Simulation summary

Calculations on thermal ALD of TiAl on Al-terminated γ-TiAl(110) from Ti(N(CH3)2)4, then Al(CH3)3, then H2 (doses: 10 Pa for 2 s then 100 Pa for 10 s then 100 Pa for 10 s, with 5 s purges) with a mean-field microkinetic model on r²SCAN+rVV10//rev-vdW-DF2 (worse than guessing on published processes) (remark: this model missed its lab check; the model has no sink for the precursor's carbon, so any that stays limits growth; saturation is unsure, as dense layers rebuild the surface; the slab's lower magnetic state isn't used; no growth of TiAl, with solid TiC favoured; that may be false, as this functional puts deposition too far uphill; not yet steady) yield a net Al growth per cycle at 200 °C of 0.048 atoms/nm² and a net Ti growth per cycle at 200 °C of 0.00 atoms/nm².
Calculations on thermal ALD of CuAl2 on Al-terminated θ-CuAl2(001) from Cu(hfac)2, then Al(CH3CH(CH2)CH3)3 (doses: 10 Pa for 2 s then 100 Pa for 10 s, with 5 s purges, hfac: hexafluoroacetylacetonate) with a mean-field microkinetic model on RPBE//rev-vdW-DF2 (worse than guessing on published processes) (remark: this model missed its lab check; the precursor already loosens a ligand as it lands; the model has no sink for the precursor's carbon, so any that stays limits growth; saturation is unsure, as dense layers rebuild the surface; no growth of CuAl2, with solid C favoured; that may be false, as this functional puts deposition too far uphill) yield a net Al growth per cycle at 300 °C of 0.00 atoms/nm², a net Cu growth per cycle at 300 °C of 0.00 atoms/nm², a net Al growth per cycle at 400 °C of 0.00 atoms/nm² and a net Cu growth per cycle at 400 °C of 0.00 atoms/nm².
With a mean-field microkinetic model on r²SCAN+rVV10//rev-vdW-DF2 (worse than guessing on published processes), we obtain for thermal ALD of IrAl on Al/Ir-terminated IrAl(110) from Ir(CH2CHCH2)3, then AlH(CH3)2 (doses: 10 Pa for 2 s then 100 Pa for 10 s, with 5 s purges) (remark: this model missed its lab check; the model has no sink for the precursor's carbon, so any that stays limits growth; the cycles deposit an excess of the co-reactant's metal, with solid C favoured; the co-reactant alone keeps depositing its own metal) a net Al growth per cycle at 400 °C of 3.0 atoms/nm² and a net Ir growth per cycle at 400 °C of 0.0064 atoms/nm².
With a mean-field microkinetic model on r²SCAN+rVV10//rev-vdW-DF2 (worse than guessing on published processes), we obtain for thermal ALD of RuAl on Al-terminated RuAl(100) from Ru(C6H6)(chd), then Al(CH3CH(CH2)CH3)3 (doses: 10 Pa for 2 s then 100 Pa for 10 s, with 5 s purges, chd: 1,3-cyclohexadiene) (remark: this model missed its lab check; growth from the precursor alone may be false; the model has no sink for the precursor's carbon, so any that stays limits growth; the cycles deposit an excess of the co-reactant's metal; the co-reactant alone keeps depositing its own metal) a net Al growth per cycle at 400 °C of 2.4e+06 atoms/nm² and a net Ru growth per cycle at 400 °C of 0.063 atoms/nm².
With a mean-field microkinetic model on optB88-vdW//rev-vdW-DF2 (worse than guessing on published processes), we obtain for the Ti(CH3CH(CH3)O)4/purge/AlI3/purge/H2/purge thermal ALD process for Al3Ti on Al3Ti(110) (Al termination) (doses: 10 Pa for 2 s then 100 Pa for 10 s then 100 Pa for 10 s, with 5 s purges) (remark: this model missed its lab check; the model has no sink for the precursor's carbon, so any that stays limits growth; saturation is unsure, as dense layers rebuild the surface; etching; that may be false, as this functional puts deposition too far uphill; the amount may depend on the film's assumed reach) a net Al growth per cycle at 400 °C of -11 atoms/nm² and a net Ti growth per cycle at 400 °C of -3.8 atoms/nm².
With a mean-field microkinetic model on RPBE//rev-vdW-DF2 (worse than guessing on published processes), we obtain for thermal ALD of NiAl on Al/Ni-terminated NiAl(110) from Ni(tmeda)Cl2, then Al(CH3)3, then H2 (doses: 10 Pa for 2 s then 100 Pa for 10 s then 100 Pa for 10 s, with 5 s purges, tmeda: tetramethylethylenediamine) (remark: this model missed its lab check; the model has no sink for the precursor's carbon, so any that stays limits growth; the precursor may be bound too weakly, as this method favours another spin; no growth of NiAl, with solid C favoured; that may be false, as this functional puts deposition too far uphill; not yet steady) a net Al growth per cycle at 300 °C of 0.024 atoms/nm² and a net Ni growth per cycle at 300 °C of 0.014 atoms/nm².
Calculations on thermal ALD of CoAl on Al/Co-terminated CoAl(110) from Co(CO)3(NO), then AlI3, then H2 (doses: 10 Pa for 2 s then 100 Pa for 10 s then 100 Pa for 10 s, with 5 s purges) with a mean-field microkinetic model on optB88-vdW//rev-vdW-DF2 (worse than guessing on published processes) (remark: this model missed its lab check; growth from the precursor alone may be false; the model has no sink for the precursor's carbon, so any that stays limits growth; saturation is unsure, as dense layers rebuild the surface; self-limited growth, off the film's composition, with solid AlN favoured; not yet steady) yield a net Al growth per cycle at 300 °C of 0.11 atoms/nm² and a net Co growth per cycle at 300 °C of 0.19 atoms/nm².
Calculations on thermal ALD of Al3Ta on its own Al-terminated (110) face with Ta(N(CH3)2)5 in the first half-cycle and Al(C2H5)3 in the second (doses: 10 Pa for 2 s then 100 Pa for 10 s, with 5 s purges) with a mean-field microkinetic model on optB88-vdW//rev-vdW-DF2 (worse than guessing on published processes) (remark: this model missed its lab check; the model has no sink for the precursor's carbon, so any that stays limits growth; the cycles deposit an excess of the co-reactant's metal, off the film's composition; the co-reactant alone keeps depositing its own metal) yield a net Al growth per cycle at 400 °C of 83000 atoms/nm² and a net Ta growth per cycle at 400 °C of 0.24 atoms/nm².
With a mean-field microkinetic model on RPBE//rev-vdW-DF2 (worse than guessing on published processes), we obtain for thermal ALD of RhAl on Al/Rh-terminated RhAl(110) from RhCp(CO)2, then AlH3(N(CH3)3) (doses: 10 Pa for 2 s then 100 Pa for 10 s, with 5 s purges) (remark: this model missed its lab check; the model has no sink for the precursor's carbon, so any that stays limits growth; the cycles deposit an excess of the co-reactant's metal, with solid C favoured; the co-reactant alone keeps depositing its own metal) a net Al growth per cycle at 100 °C of 25 atoms/nm², a net Rh growth per cycle at 100 °C of 0.00 atoms/nm², a net Al growth per cycle at 200 °C of 19000 atoms/nm² and a net Rh growth per cycle at 200 °C of 0.011 atoms/nm².
With a mean-field microkinetic model on rev-vdW-DF2 (worse than guessing on published processes), we obtain for thermal ALD of Al3Sc on Al/Sc-terminated Al3Sc(111) from Sc(N(CH3)2)3, then Al(N(CH3)2)3, then H2 (doses: 10 Pa for 2 s then 100 Pa for 10 s then 100 Pa for 10 s, with 5 s purges) (remark: this model missed its lab check; growth from the precursor alone may be false; the model has no sink for the precursor's carbon, so any that stays limits growth; saturation is unsure, as dense layers rebuild the surface; no growth of Al3Sc, with solid C favoured; that may be false, as this functional puts deposition too far uphill; not yet steady) a net Al growth per cycle at 200 °C of 0.0063 atoms/nm², a net Sc growth per cycle at 200 °C of 0.00 atoms/nm², a net Al growth per cycle at 300 °C of 0.00 atoms/nm², a net Sc growth per cycle at 300 °C of 0.00 atoms/nm², a net Al growth per cycle at 400 °C of 0.27 atoms/nm² and a net Sc growth per cycle at 400 °C of 0.00 atoms/nm².